Computed values

Crystal; Space group; Functional; Remark; Result
orthorhombic AgMg5Sc6; No. 65; DFT-r2SCAN; metallic, and in good metals electrons carry most of the heat; "bulk over shear modulus 1.64; longitudinal sound speed 5.75 km/s; transverse sound speed 3.33 km/s; mean sound speed 3.70 km/s; Debye temperature 389 K; minimum lattice thermal conductivity 0.86 W/(m K)"
orthorhombic Sr5P4; No. 64; r2SCAN+rVV10; -; "mean Bader charge (Sr) 1.39 e; mean Bader charge (P) -1.73 e"
tetragonal Sr2Ba2Sb2O; No. 139; r2SCAN+rVV10; -; bulk modulus 43 GPa
orthorhombic Ag2Mg10Sr; No. 69; DFT-r2SCAN; metallic, and in good metals electrons carry most of the heat; "bulk over shear modulus 2.23; longitudinal sound speed 4.70 km/s; transverse sound speed 2.49 km/s; mean sound speed 2.78 km/s; Debye temperature 291 K; minimum lattice thermal conductivity 0.66 W/(m K)"